First-principles data

HISS+SOC gives the (100) surface plane of ordered Sn0.25Si0.75 (No. 59) (12.1 Å film, hydrogen-capped) an EA of 3.3 eV. r2SCAN gives the (100) surface plane of Cd5S3SeTe (No. 44) (4.3 Å film) an EA of 3.6 eV.